Computed values

EAM (force field) run on TaCo₂Cu (P3m1, #156), (112̄0) slab, film thickness 8.0 Å finished: surface energy σ = 1.82 J/m2
SevenNet-0 (machine-learned potential) run on CdZnNF (P3m1, #156), (112̄0) slab, film thickness 8.5 Å finished: surface energy σ = 0.44 J/m2
PBEsol run on wurtzite CuI (P63mc), (10-10) surface, 7.3 Å film finished: surface energy σ = 0.16 J/m2
PET-MAD-S 1.6+D3(BJ) (machine-learned potential) run on B20 RuGe (P2₁3, #198), (001) slab, film thickness 4.8 Å finished: surface energy σ = 1.91 J/m2
MACE-MPA-0 (machine-learned potential) run on wurtzite InN, (112̄0) slab, film thickness 7.1 Å finished: surface energy σ = 1.29 J/m2
PW91 run on BaHg (Pm3̄m, #221), (110) slab, film thickness 14.4 Å (remark: doubtful: it includes the strain energy of another functional's geometry) finished: surface energy σ = 0.41 J/m2
MACE-MPA-0 (machine-learned potential) run on NaCrSe₂ (R3̄m, #166), (112̄0) slab, film thickness 7.6 Å finished: surface energy σ = 0.56 J/m2
PBEsol run on MnCo (P6̄m2, #187), (112̄0) slab, film thickness 4.9 Å (remark: doubtful) finished: surface energy σ = 3.32 J/m2
r2SCAN+D3(BJ) run on Ga3PAsSb (P3m1), (11-20) surface, 8.1 Å film (remark: doubtful: it includes the strain energy of another functional's geometry) finished: surface energy σ = 0.74 J/m2
WC run on wurtzite CdTe, (101̄0) slab, film thickness 4.0 Å (remark: doubtful: it includes the strain energy of another functional's geometry) finished: surface energy σ = 0.29 J/m2
LDA run on YAlO₃ (R3̄c, #167), (112̄0) slab, film thickness 8.0 Å (remark: doubtful: it includes the strain energy of another functional's geometry) finished: surface energy σ = 1.75 J/m2
PBEsol run on rock-salt CsCl (Fm3̄m, #225), (110) slab, film thickness 12.2 Å finished: surface energy σ = 0.20 J/m2
PBE run on NaGeNO (Pca2₁, #29), (100) slab, film thickness 11.2 Å (remark: doubtful: it includes the strain energy of another functional's geometry) finished: surface energy σ = 0.98 J/m2
rigid-ion Morse (force field) run on reidite (ZrSiO4) (I41/a), (001) surface, 13.1 Å film finished: surface energy σ = 1.73 J/m2
PET-MAD-S 1.6 (machine-learned potential) run on wurtzite GaP, (112̄0) slab, film thickness 3.9 Å finished: surface energy σ = 0.67 J/m2; vs lab value: GaP (F-43m): surface energy 0.94 J/m² ((110) face, fracture energy, fracture experiments)
PBE run on CdO (Fm-3m), (001) surface, 7.1 Å film (remark: doubtful: it includes the strain energy of another functional's geometry) finished: surface energy σ = 0.45 J/m2; vs lab value: CdO (Fm-3m): mean surface energy 0.5 J/m² (rough surface enthalpy from heat of dissolution of powder, heat of solution calorimetry)
PET-OMAD-S (machine-learned potential) run on AuGaSeTe (R3m, #160), (112̄0) slab, film thickness 6.4 Å finished: surface energy σ = 0.15 J/m2
PBE run on cristobalite-type GeO₂ (P4₁2₁2, #92), (100) slab, film thickness 7.4 Å (remark: doubtful: it includes the strain energy of another functional's geometry) finished: surface energy σ = 0.50 J/m2
r2SCAN run on In₃PAsSb (Imm2, #44), (010) slab, film thickness 8.9 Å finished: surface energy σ = 0.51 J/m2
PBEsol run on CoRu (R-3m), (11-20) surface, 5.2 Å film finished: surface energy σ = 3.01 J/m2
r2SCAN run on cubic RbBH4 (F-43m), (001) surface, 7.0 Å film (remark: doubtful: it includes the strain energy of another functional's geometry) finished: surface energy σ = 0.12 J/m2
MACE-MPA-0 (machine-learned potential) run on Heusler MnNi₂Sb, (110) slab, film thickness 4.2 Å finished: surface energy σ = 0.87 J/m2
PBEsol run on RuNiGeSi (Pmn2₁, #31), (010) slab, film thickness 11.0 Å finished: surface energy σ = 2.46 J/m2
rigid-ion Morse (force field) run on MgSn₂O₅ (Cmcm, #63), (001) slab, film thickness 10.2 Å finished: surface energy σ = 1.99 J/m2